Simulation summary

According to r2SCAN, LaMgPdGe$_{2}$ (I$\bar{4}$m2) has a second-order elastic constant C$_{11}$ of 153 GPa, a second-order elastic constant C$_{12}$ of 57.8 GPa, a second-order elastic constant C$_{13}$ of 60.2 GPa, a second-order elastic constant C$_{33}$ of 153 GPa, a second-order elastic constant C$_{44}$ of 66.0 GPa and a second-order elastic constant C$_{66}$ of 51.1 GPa.

According to r2SCAN, SrPd2Al2 (P4/nmm) has a plasma energy ħω_p of 4.98 eV, an rms electron group velocity at E$_{F}$ of 6.28 ×10⁵ m/s, an electrical resistivity times electron MFP of 13.2 ×10⁻¹⁶ Ω m², a minimum unscreened plasma frequency of 3.59 eV, a maximum plasma frequency of 5.55 eV and a resistivity–mean free path product along the best axis of 10.4 ×10⁻¹⁶ Ω m².

According to r2SCAN+rVV10 shifted to the HSE06 gap, C$_{3}$H$_{5}$N$_{3}$O$_{5}$Sr (Ima2) has a direct-transition absorption onset at α = 1 × 10⁴ cm⁻¹ of 5.98 eV, a theoretical absorption onset relative to the band gap of 0.00 eV, a direct-transition absorption onset at α = 10 × 10⁴ cm⁻¹ of 6.01 eV, a direct optical absorption coefficient α at λ = 589 nm of 0.00 per μm and a theoretical maximum power conversion efficiency of a 0.5 μm thick solar cell from direct absorption of 0.0 %.

At the r2SCAN level, RbBa$_{2}$P$_{5}$O$_{15}$ (Pc) shows a conduction-band effective mass of 0.54 mₑ.